Within MACE-MPA-0 (machine-learned potential), K$_2$Na$_2$PdPtAs$_4$ [C2/m] is found to have a B$_0$ of 26 GPa.